First-principles data

We ran r2SCAN+rVV10 on a surface Si atom (bonded to 4 Ni and Si, and to O of the adsorbate; 0.1 Å above the adsorbate-free surface's top heavy atom; one of 2 alike) beside intact adsorbed SO2 on bare, unpassivated NiSi(010) (space group No. 62, Pnma setting, b shortest) (at a coverage of 0.89/nm²) (remark: the thin slab distorts; the surface is metastable, as it has a lower form) and found that its shortest Si-Ni bond distance is 2.27 angstrom, its maximum Si–Ni bond length is 2.43 angstrom, its Si–Si bond length is 2.49 angstrom and its silicon–oxygen bond distance to the adsorbate is 1.72 angstrom.